Simulation summary

Calculations on PtPdS4 in P2/m with rev-vdW-DF2 yield a mean atomic volume of 17.6 A^3/atom. Calculations on trigonal YGe₂SbTe₅ in P3m1, no. 156 (P3m1 atomic arrangement with 30% mixed pairs) with rVV10 yield a D_calc of 5.689 g cm⁻³, an average distance from each atom to its closest neighbor of 2.978 Å, an a of 4.321 Å and a length of lattice vector c of 35.88 Å. Calculations on cubic NbCo₂Ge in Fm3̄m, no. 225 (8 GPa) with PBEsol yield a mean atomic volume of 12.3 A^3/atom. Calculations on IrPtGeSi in Pm (+1.2% biaxial strain in the (001) plane) with PET-OMAD-S (machine-learned potential) yield a mean atomic volume of 15.2 A^3/atom.